Simulation summary

When Ca1 Hg1 O1 S1 (space group P6_3mc) (biaxially strained by +1.6% in the (0001) plane) is calculated with DFT-PBEsol, the energy relative to the unstrained cell is 3.331 meV/atom and the mean in-plane stress, positive in tension is 1.693 GPa.
We ran DFT-PBEsol on rhombohedral Sb (biaxially strained by -1.5% in the (0001) plane) and found that its energy relative to the unstrained cell is 4.352 meV/atom and its mean in-plane stress, positive in tension is -1.340 GPa.
When Bi8 Te9 (space group R-3m) (biaxially strained by +1.5% in the (0001) plane) is calculated with PBE+D4, the energy relative to the unstrained cell is 3.213 meV/atom and the mean in-plane stress, positive in tension is 0.979 GPa.
We ran PET-OMat-S (machine-learned potential) on Cu1 Ni1 (space group P-6m2) (biaxially strained by -1% in the (0001) plane) and found that its energy relative to the unstrained cell is 2.671 meV/atom and its mean in-plane stress, positive in tension is -3.929 GPa.
When Ba2ZrTiO6 (space group P4/mmm) (+1% biaxial strain in the (110) plane) is calculated with rigid-ion Morse (force field), the energy relative to the unstrained cell is 2.462 meV/atom and the mean in-plane stress, positive in tension is 2.807 GPa.
When Ga3 In1 S2 Se2 (space group P3m1) (+1.5% uniaxial strain parallel to [1-100]) is calculated with DFT (LDA), the energy relative to the unstrained cell is 1.389 meV/atom and the uniaxial stress, positive in tension is 1.276 GPa.
When Lu2CdS4 (space group Fd-3m) (-1.6% biaxial strain in the (001) plane) is calculated with DFT (r2SCAN), the energy relative to the unstrained cell is 3.412 meV/atom and the mean in-plane stress, positive in tension is -1.300 GPa.
When 18H-SiC (biaxially strained by +1% in the (11-20) plane) is calculated with Tersoff (force field), the energy relative to the unstrained cell is 3.550 meV/atom and the mean in-plane stress, positive in tension is 5.537 GPa.